First-principles data

Task: estimate the HSE06 hybrid DFT result for a Si atom occupying a Sn lattice site in SnGe11 (R3) (substitution level 1/4).
Answer: energy of substitution -0.13 eV

Task: estimate the r2SCAN meta-GGA result for the (100) surface of Tl3SeF (P21/m) (15.2 Å film).
Answer: electron affinity χ 2.97 eV

Q: What does DFT (PBEsol) give for a neutral missing Al atom (14-fold site) in Fe2PtAl3 (P4/mmm) (24 atoms per supercell) (remark: doubtful)?
A: The net magnetic moment of the simulation cell (spin only) is 5.873 μB.

Task: estimate the PET-OMat-S (machine-learned potential) result for Cr3Au5 (Cmmm) (remark: not the ground state).
Answer: bulk modulus K 118 GPa